DFT results

Pb4GeTeS4 (R3m); r2SCAN+rVV10; computed Eg 0.67 eV